{"compound": "O3≡Si• dangling bond near the SiO₂/Si₀.₇₅Ge₀.₂₅(110) interface, with the Si₀.₇₅Ge₀.₂₅ pseudomorphically strained to Si", "system": "4.3 Å into the amorphous SiO2 from interface 2, total charge 0, reaction: Si-H + NH3 → Si-NH2 + H2", "method": "DFT (r2SCAN)", "remark": "one path at one site in one model; an end point may not be fully relaxed; may include a change elsewhere in the stack; more than one step, with one saddle converged; not checked against measurements", "transition-state energy relative to the isolated neutral passivated site and gas-phase NH₃ [eV]": 1.52}